Task: estimate the DFT-PBE result for B3As2Sb [P3m1] (-2.4% uniaxial strain along [0001], other dimensions held).
Answer: theoretical bandgap 0.79 eV

Task: estimate the DFT-PBE result for NbSiC₂ [R3m].
Answer: softest optical mode frequency at q = 0 (negative if unstable) 141.7 cm⁻¹

Q: What does DFT-PBEsol give for CoNiSi4 [R-3m]?
A: The formation energy per atom is -0.56 eV atom⁻¹.

Task: estimate the DFT-r2SCAN result for ZnKP [P6₃/mmc] (ε_biax = +2% in the (0001) plane, all other strains zero).
Answer: total energy per atom referenced to zero strain 8.048 meV atom⁻¹ and mean in-plane normal stress in the tension-positive convention 2.919 GPa

In experiments on ZrO2 (α, monoclinic, P21/c), the formation enthalpy is -263.04 kcal/mol (single crystal, 298.15 K).
Q: What does DFT-PBE give for ZrO2 [P3121]?
A: The formation energy per atom is -3.19 eV atom⁻¹.

Task: estimate the DFT (LDA) result for 1T-TiSe2 [P-3m1] (+3% biaxial strain in the (0001) plane, other dimensions held).
Answer: softest optical mode frequency at q = 0 (negative if unstable) 140.8 cm⁻¹

Q: What does DFT (LDA) give for SbNbC2 [R3m]?
A: The atomic volume is 18.1 Å³ per atom.

Task: estimate the r2SCAN+rVV10+SOC result for In₂LaN₃ [P3̄m1] (remark: doubtful).
Answer: harmonic average of the effective mass of holes over crystal directions 0.546 mₑ

Experimentally, ZrCl4 (monoclinic, P2/c) at ambient pressure has a density of 2.803 g/cm³ (288 K).
Task: estimate the r2SCAN+D3(BJ) result for ZrCl4 [P2/c] (at 6 GPa).
Answer: cell length a 5.863 Å, length of lattice vector b 6.782 Å, c 5.914 Å, calculated density 3.483 g/cm^3 and avg. NN distance rNN 2.367 Å

Task: estimate the DFT (LDA) result for ilmenite-type zinc metasilicate [R3̄].
Answer: harmonic average of the effective mass of holes over crystal directions 2.093 mₑ

Q: What does DFT-PBE give for a two-dimensional crystal of Ga₂SeTe₂ (same cell size and shape as Sb₂SeTe₂)?
A: The DOS near EF (about ±0.2 eV) is 0.673 states/eV per atom.

Task: estimate the MS2 result for SrAsFeReO₆ [R3].
Answer: maximum atom-resolved spin moment 3.660 Bohr magnetons